Simulation summary

Compound	System	Functional	Remark	Energy of molecular adsorption, with negative values meaning bound [eV]
amorphous Si3N4 with 4.3 NH2 and 4.3 NH per nm²	tricarbonyl(1,3-cyclohexadiene)ruthenium adsorbed on a full inhibitor layer of acetylacetone (enol) (bound by Hacac + NH2* → C5H7O2* + NH3; 3.4 per nm²), 1.16 nm² cell	HSE06-D3(BJ)//r²SCAN+rVV10	not checked against measurements; one patch of a glass that a learned potential made; the slab has a lower form	-0.62
amorphous SiO2 with a methylated surface, used as a model of SiOCH, having 2.8 Si-CH3 and 1.4 OH per square nanometer	bis(ethylcyclopentadienyl)ruthenium adsorbed on a full inhibitor layer of pivalic acid (bound by tBuCOOH + OH* → C5H9O2* + H2O; 0.7 per nm²), in-plane cell area 1.45 nm²	HSE06-D3(BJ)//r²SCAN+rVV10	not checked against measurements; one patch of a glass that a learned potential made; the slab may have a lower form	-0.84
amorphous HfO2 with 6.7×10¹⁴ OH/cm²	tetrakis(dimethylamido)hafnium adsorbed on a full inhibitor layer of aniline (bound by aniline + OH* → C6H6N* + H2O; 4.2 per nm²), less one molecule per cell,, in-plane cell area 1.19 nm²	rev-vdW-DF2//r²SCAN+rVV10	not checked against measurements; one patch of a glass that a learned potential made	-0.74
amorphous Al2O3 with 7.2×10¹⁴ OH/cm²	MoO2Cl2 adsorbed on a full inhibitor layer of phenol (bound by phenol + OH* → C6H5O* + H2O; 3.6 per nm²), less one molecule per cell,, in-plane cell area 1.11 nm²	r²SCAN+rVV10	not checked against measurements; one patch of a glass that a learned potential made; the slab has a lower form	-1.07
clean tungsten (110) surface	acetone adsorbed, in-plane cell area 1.13 nm²	optB88-vdW//r²SCAN+rVV10	not checked against measurements; the adsorbed molecule has a nearly broken bond	-1.93
clean ruthenium (0001) surface	trimethylaluminium adsorbed on a full inhibitor layer of acetic acid (bound by AcOH → C2H3O2* + ½ H2; 7.6 per nm²), in-plane cell area 1.57 nm²	r²SCAN+rVV10	not checked against measurements; the inhibitors move aside, over an unknown barrier	-0.83
clean copper (111) surface	tricarbonyl(trimethylenemethane)ruthenium adsorbed on a full inhibitor layer of ethanethiol (bound by EtSH → C2H5S* + ½ H2; 6.1 per nm²), less one molecule per cell,, in-plane cell area 1.48 nm²	r²SCAN+rVV10	not checked against measurements	-0.52
clean TiN (100) facet	bis(cyclopentadienyl)dihydridomolybdenum adsorbed on a full inhibitor layer of bis(dimethylamino)dimethylsilane (bound by SiMe2(NMe2)2 → SiC4H12N* + C2H6N*; 1.1 per nm²), less one molecule per cell,, in-plane cell area 1.78 nm²	rev-vdW-DF2//r²SCAN+rVV10	not checked against measurements	-1.69
bare Mo(110)	MoCl5 adsorbed on a full inhibitor layer of ethanethiol (bound by EtSH → C2H5S* + ½ H2; 5.9 per nm²), less one molecule per cell,, 1.54 nm² cell	optB88-vdW//r²SCAN+rVV10	not checked against measurements; the inhibitors move aside, over an unknown barrier	-3.45
amorphous WO3 slab with a surface OH density of 4.1 per nm², modeling the native oxide on tungsten	bis(acetylacetonato)dicarbonylruthenium adsorbed, in-plane cell area 1.46 nm²	optB88-vdW//r²SCAN+rVV10	not checked against measurements; one patch of a glass that a learned potential made	-1.50
wurtzite CoO(0001) with 5.7 bridging OH per nm² (a model of cobalt's native oxide)	bis(ethylcyclopentadienyl)ruthenium adsorbed on a full inhibitor layer of aniline (bound by aniline + OH* → C6H6N* + H2O; 3.6 per nm²), less one molecule per cell,, 1.40 nm² cell	HSE06-D3(BJ)//r²SCAN+rVV10	not checked against measurements; includes a rearrangement of the surface; the reference layer relaxed to a lower form	-1.11